Hartree-Fock gives Ag3 Na1 S2 Se2 Zr1 (space group #35) a theoretical bandgap of 7.70 eV.